r2SCAN+rVV10 with HSE06 band edges gives Pbca ZnSb(010) on Pbam PbZrO3(100) a band offset VBM(ZnSb) − VBM(PbZrO3) of 1.26 eV and a band offset CBM(ZnSb) − CBM(PbZrO3) of -1.61 eV. r2SCAN+rVV10 with HSE06 band edges gives C2/m SrBi2O4(100) on Cc Cu2GeS3(010) a band offset VBM(SrBi2O4) − VBM(Cu2GeS3) of -1.35 eV and a band offset CBM(SrBi2O4) − CBM(Cu2GeS3) of 0.96 eV. r2SCAN+rVV10 with HSE06 band edges predicts that a CaCN2 (11-20)/WS2 (0001) stack has a band offset VBM(CaCN2) − VBM(WS2) of 0.16 eV and a band offset CBM(CaCN2) − CBM(WS2) of 3.51 eV. HSE06 gives R-3c Ga2O3(01-12) on R-3c Al2O3(01-12), fit 2 (remark: this method missed its lab check) a band offset VBM(Ga2O3) − VBM(Al2O3) of 0.28 eV and a band offset CBM(Ga2O3) − CBM(Al2O3) of -3.28 eV. In experiments on the interface of Ga2O3 with Al2O3, the valence band offset is 0.7 eV (Ga2O3's edge is the higher, film, Al2O3 by plasma-enhanced ALD) and the conduction band offset is 1.5 eV (Al2O3's edge is the higher, film, Al2O3 by plasma-enhanced ALD). r2SCAN+rVV10 with HSE06 band edges gives a ZnTe (110)/GaSb (110) stack a band offset VBM(ZnTe) − VBM(GaSb) of -0.77 eV and a band offset CBM(ZnTe) − CBM(GaSb) of 0.65 eV. Measurements on the interface of GaSb with ZnTe find a valence band offset of 0.34 eV (GaSb's edge is the higher, (110) face, crystalline ZnTe on GaSb(110), photoemission) and a conduction band offset of 1.25 eV (ZnTe's edge is the higher, (110) face, crystalline ZnTe on GaSb(110), photoemission). r2SCAN+rVV10 with HSE06 band edges predicts that an YNiBi (110)/ZnGeP2 (110) stack has a band offset VBM(YNiBi) − VBM(ZnGeP2) of 0.78 eV and a band offset CBM(YNiBi) − CBM(ZnGeP2) of -0.87 eV. r2SCAN+rVV10 with HSE06 band edges gives a hexagonal CdS (11-20)/CdTe (110) stack a band offset VBM(CdS) − VBM(CdTe) of -1.01 eV and a band offset CBM(CdS) − CBM(CdTe) of -0.11 eV. When the interface of CdTe with CdS is measured, the valence band offset is 0.94 eV (in size) and the conduction band offset is 0.03 eV (CdTe's edge is the higher, approximate, actual solar-cell interface). r2SCAN+rVV10 with HSE06 band edges gives a Ca4Sb2O (001)/CaBr2 (010) stack a band offset VBM(Ca4Sb2O) − VBM(CaBr2) of 3.61 eV and a band offset CBM(Ca4Sb2O) − CBM(CaBr2) of -0.91 eV.